DFT results

Crystal	Symmetry	Method	Result
Au12Ag5Ba2	R-3m	r2SCAN meta-GGA	DOS at EF with SOC 0.24 per eV per atom
ZrCuFrSe3	Cmcm	r2SCAN+rVV10	formation energy relative to the convex hull 0.0 meV/atom; calculated density 6.29 g/cm3; SOC-corrected formation energy -1.322 eV per atom
AgBO2	C2/c	HSE06 hybrid DFT	computed Eg^dir 3.28 eV; bandgap calculated with spin–orbit coupling (SOC) 3.18 eV
Al2CaI8	C2/m	r2SCAN+rVV10	computed rate of change of the minimum vertical gap with the natural logarithm of volume 2.96 eV; bulk modulus 8.2 GPa